Q: What does DFT (r2SCAN) give for Nb at the (11-23)[1-100] symmetric tilt grain boundary in hcp Ru (substituting for Ru 0.6 Å from the boundary plane, one solute atom per 0.83 nm²) (remark: this method missed its lab check)?
A: The segregation energy from a substitutional site in bulk Ru (negative if bound) is -0.63 eV.